Calculated properties

## Hf3TiO8 (I-42m), neutral Hf vacancy (8-fold site), 24-atom cell, from the pure elements
GGA-PBEsol results
formation energy E$_f$: 17.10 eV

## zinc-blende AlAs (F-43m), neutral Al vacancy, 32-atom cell, As-rich
PBE+D3(BJ) results
formation energy E$_f$: 3.29 eV

## Ge1 Si5 (I$\bar{4}$m2), neutral interstitial Ge, in the germanium-rich limit, using a cell of 30 atoms
PET-OMat-S (machine-learned potential) results
formation energy E$_f$: 3.65 eV

## B2 Mg1 S6 Sr2 (C2/m), neutral Sr-site vacancy, 33-site supercell, all Δμ = 0 relative to the elemental phases
GGA-PBE results
remark: doubtful: it includes the strain energy of another functional's geometry
formation energy E$_f$: 5.74 eV

## Al1 Ga1 In2 O6 (P$\bar{6}$m2), neutral Al-on-In antisite, 40-site supercell, all Δμ = 0 relative to the elemental phases
r²SCAN+D4 results
remark: doubtful: it includes the strain energy of another functional's geometry
formation energy E$_f$: -2.80 eV

## cadmium bromide, neutral Br-site vacancy in a sheet, in the bromine-rich limit, using a cell of 36 atoms
GGA-PBE results
formation energy E$_f$: 2.98 eV

## Ag6 In1 Sn1 (P4/mmm), neutral Ag-site vacancy (next to 8 Ag, 2 In and 2 Sn), 32-site supercell, all Δμ = 0 relative to the elemental phases
PET-MAD-S 1.6 (machine-learned potential) results
formation energy E$_f$: 0.48 eV

## As2 C1 Ca3 V1 (P$\bar{6}$m2), neutral vanadium-site vacancy, 28-site supercell, all Δμ = 0 relative to the elemental phases
GGA-PBE results
formation energy E$_f$: 0.65 eV

## In7As6Sb (I-4m2), neutral Cu interstitial, 28-atom cell, from the pure elements
GGA-PBEsol results
remark: doubtful
formation energy E$_f$: 1.41 eV

## C3 Ge1 (P$\bar{4}$m2), neutral Li interstitial, in the carbon-rich limit, using a cell of 32 atoms
optB88-vdW results
remark: doubtful: it includes the strain energy of another functional's geometry
formation energy E$_f$: 4.03 eV

## Hg3ZnSe2Te2 (P1), neutral Zn vacancy, 32-atom cell, from the pure elements
PET-OMat-S (machine-learned potential) results
formation energy E$_f$: 1.76 eV

## Mg1 S1 Se4 Zn4 (R3m), neutral Se-site vacancy (site 1 of 4), 30-site supercell, all Δμ = 0 relative to the elemental phases
GGA-PBEsol results
formation energy E$_f$: 3.32 eV

## InAlO3 (R32), neutral Al-on-In antisite, 40-atom cell, from the pure elements
GGA-PBEsol results
formation energy E$_f$: -3.44 eV

## As1 Cd1 Co1 (P4/nmm), neutral interstitial As, 24-site supercell, all Δμ = 0 relative to the elemental phases
GGA-PBEsol results
formation energy E$_f$: 2.18 eV

## TiSiC2 (P3m1), neutral C vacancy (site 6 of 8), 48-atom cell, from the pure elements
SevenNet-0 (machine-learned potential) results
formation energy E$_f$: 1.00 eV

## Al6 Co1 Ru3 (P3m1), neutral Al-site vacancy (site 2 of 6), 30-site supercell, all Δμ = 0 relative to the elemental phases
PET-OMat-S (machine-learned potential) results
formation energy E$_f$: 3.13 eV